First-principles data

Zr3RhPd2Al3 (P-62m)
functional: r²SCAN
electron occupation of the 3p subshell per aluminum atom: 2.3
occupied Al 3p band center relative to the Fermi level: -2.81 eV

Cs2MoI5Br (I4mm)
functional: r2SCAN+U+rVV10
electron occupation of the 5p subshell per cesium atom: 6.0
occupied Cs 5p band center relative to the Fermi level: -7.43 eV
electron occupation of the 4d subshell per molybdenum atom: 4.8
occupied Mo 4d band center relative to the Fermi level: -2.70 eV
electron occupation of the 5p subshell per iodine atom: 5.4
occupied I 5p band center relative to the Fermi level: -1.62 eV

TlNpPuO6 (C2/m)
functional: r2SCAN+U
electron occupation of the 6s subshell per thallium atom: 1.9
centroid of the occupied Tl 6s PDOS (E_VBM = 0): -3.60 eV
electron occupation of the 6p subshell per thallium atom: 0.3
centroid of the occupied Tl 6p PDOS (E_VBM = 0): -2.63 eV
electron occupation of the 6d subshell per neptunium atom: 1.6
centroid of the occupied Np 6d PDOS (E_VBM = 0): -3.60 eV

LiAlSeS (Cc)
functional: r²SCAN
electron occupation of the 3p subshell per aluminum atom: 1.6
electron occupation of the 4p subshell per selenium atom: 4.9
centroid of the occupied Se 4p PDOS (E_VBM = 0): -1.41 eV
electron occupation of the 3p subshell per sulfur atom: 4.9
centroid of the occupied S 3p PDOS (E_VBM = 0): -1.98 eV

Cs2Pa3UO12 (R-3m)
functional: r²SCAN
electron occupation of the 5p subshell per cesium atom: 6.0
occupied Cs 5p band center relative to the Fermi level: -6.79 eV
electron occupation of the 6d subshell per protactinium atom: 1.6
occupied Pa 6d band center relative to the Fermi level: -2.74 eV
electron occupation of the 5f subshell per protactinium atom: 1.5
occupied Pa 5f band center relative to the Fermi level: -1.51 eV

BaBiO2Cl (Cmcm)
functional: r²SCAN
electron occupation of the 2p subshell per oxygen atom: 5.1
centroid of the occupied O 2p PDOS (E_VBM = 0): -1.90 eV
electron occupation of the 3p subshell per chlorine atom: 5.8
centroid of the occupied Cl 3p PDOS (E_VBM = 0): -2.19 eV

SbO2(OH) (Fdd2)
functional: r²SCAN
electron occupation of the 1s subshell per hydrogen atom: 0.3
centroid of the occupied H 1s PDOS (E_VBM = 0): -6.79 eV

Ca3Ag8Zn (R3m)
functional: r²SCAN
electron occupation of the 4d subshell per silver atom: 9.9
occupied Ag 4d band center relative to the Fermi level: -5.06 eV
electron occupation of the 3d subshell per zinc atom: 10
occupied Zn 3d band center relative to the Fermi level: -7.32 eV

LaPt2Zn4 (P42/mnm)
functional: r²SCAN
electron occupation of the 3d subshell per zinc atom: 10
occupied Zn 3d band center relative to the Fermi level: -7.51 eV

Ba6Se3SCl2 (C2/m)
functional: r2SCAN+rVV10
electron occupation of the 3p subshell per chlorine atom: 5.8
occupied Cl 3p band center relative to the Fermi level: -6.75 eV

Ca9In4 (I4/m)
functional: r²SCAN
electron occupation of the 5s subshell per indium atom: 1.7
occupied In 5s band center relative to the Fermi level: -5.12 eV
electron occupation of the 5p subshell per indium atom: 3.6
occupied In 5p band center relative to the Fermi level: -1.02 eV

MnPt14Cu (P4/mmm)
functional: r²SCAN
electron occupation of the 3d subshell per manganese atom: 5.5
occupied Mn 3d band center relative to the Fermi level: -2.88 eV
electron occupation of the 5d subshell per platinum atom: 9.0
occupied Pt 5d band center relative to the Fermi level: -3.41 eV
electron occupation of the 3d subshell per copper atom: 9.7
occupied Cu 3d band center relative to the Fermi level: -2.25 eV

Cr2FeZnN (P4/mmm)
functional: r²SCAN
electron occupation of the 3d subshell per chromium atom: 5.0
occupied Cr 3d band center relative to the Fermi level: -2.54 eV
electron occupation of the 3d subshell per iron atom: 6.7
occupied Fe 3d band center relative to the Fermi level: -2.91 eV
electron occupation of the 3d subshell per zinc atom: 9.9
occupied Zn 3d band center relative to the Fermi level: -7.64 eV

Ca3BiN (P63/mmc)
functional: r2SCAN+rVV10
electron occupation of the 6s subshell per bismuth atom: 1.8
centroid of the occupied Bi 6s PDOS (E_VBM = 0): -10.42 eV
electron occupation of the 6p subshell per bismuth atom: 4.9
centroid of the occupied Bi 6p PDOS (E_VBM = 0): -1.89 eV
electron occupation of the 2p subshell per nitrogen atom: 4.9
centroid of the occupied N 2p PDOS (E_VBM = 0): -1.96 eV

Sc8Ge3BiTe4 (R-3m)
functional: r²SCAN
electron occupation of the 6s subshell per bismuth atom: 1.6
occupied Bi 6s band center relative to the Fermi level: -11.41 eV
electron occupation of the 6p subshell per bismuth atom: 3.9
occupied Bi 6p band center relative to the Fermi level: -2.77 eV
electron occupation of the 5s subshell per tellurium atom: 1.7
occupied Te 5s band center relative to the Fermi level: -12.19 eV

Sc12Ni6Cu (Im-3)
functional: r²SCAN
electron occupation of the 3d subshell per scandium atom: 1.9
occupied Sc 3d band center relative to the Fermi level: -1.47 eV
electron occupation of the 3d subshell per nickel atom: 8.9
occupied Ni 3d band center relative to the Fermi level: -2.25 eV
electron occupation of the 3d subshell per copper atom: 9.7
occupied Cu 3d band center relative to the Fermi level: -2.85 eV

PuS2 (P4/nmm)
functional: r²SCAN
electron occupation of the 6d subshell per plutonium atom: 2.1
electron occupation of the 5f subshell per plutonium atom: 5.2
occupied Pu 5f band center relative to the Fermi level: -1.32 eV
electron occupation of the 3p subshell per sulfur atom: 4.3
occupied S 3p band center relative to the Fermi level: -3.48 eV

YbBr2 (Pbcn)
functional: r2SCAN+rVV10
electron occupation of the 5d subshell per ytterbium atom: 1.0
centroid of the occupied Yb 5d PDOS (E_VBM = 0): -5.69 eV
electron occupation of the 4f subshell per ytterbium atom: 14
centroid of the occupied Yb 4f PDOS (E_VBM = 0): -0.11 eV
electron occupation of the 4p subshell per bromine atom: 5.3
centroid of the occupied Br 4p PDOS (E_VBM = 0): -5.40 eV

Eu2CoAl4Ge2 (I4/mmm)
functional: r²SCAN
electron occupation of the 3p subshell per aluminum atom: 2.0
occupied Al 3p band center relative to the Fermi level: -3.63 eV
electron occupation of the 4s subshell per germanium atom: 1.2
occupied Ge 4s band center relative to the Fermi level: -8.44 eV
electron occupation of the 4p subshell per germanium atom: 2.9
occupied Ge 4p band center relative to the Fermi level: -2.56 eV

Cu6SnO8 (Fm-3m)
functional: r2SCAN+U
electron occupation of the 3d subshell per copper atom: 9.2
centroid of the occupied Cu 3d PDOS (E_VBM = 0): -4.11 eV
electron occupation of the 5s subshell per tin atom: 0.8
centroid of the occupied Sn 5s PDOS (E_VBM = 0): -6.95 eV
electron occupation of the 5p subshell per tin atom: 0.9
centroid of the occupied Sn 5p PDOS (E_VBM = 0): -4.77 eV

CsCu3MnSe4 (P21/m)
functional: r²SCAN
electron occupation of the 4p subshell per selenium atom: 4.8
occupied Se 4p band center relative to the Fermi level: -3.06 eV

Ca2Zn3Bi4 (Cmce)
functional: r2SCAN+rVV10
electron occupation of the 3d subshell per zinc atom: 10
occupied Zn 3d band center relative to the Fermi level: -7.48 eV
electron occupation of the 6s subshell per bismuth atom: 1.9
occupied Bi 6s band center relative to the Fermi level: -10.93 eV
electron occupation of the 6p subshell per bismuth atom: 4.3
occupied Bi 6p band center relative to the Fermi level: -2.49 eV

SrScCu10 (Pmmm)
functional: r²SCAN
electron occupation of the 3d subshell per scandium atom: 1.8
occupied Sc 3d band center relative to the Fermi level: -2.34 eV
electron occupation of the 3d subshell per copper atom: 9.8
occupied Cu 3d band center relative to the Fermi level: -3.15 eV

Ni3In (Pmmn)
functional: r²SCAN
electron occupation of the 3d subshell per nickel atom: 8.9
occupied Ni 3d band center relative to the Fermi level: -1.71 eV
electron occupation of the 5s subshell per indium atom: 1.3
occupied In 5s band center relative to the Fermi level: -6.69 eV
electron occupation of the 5p subshell per indium atom: 2.6
occupied In 5p band center relative to the Fermi level: -3.78 eV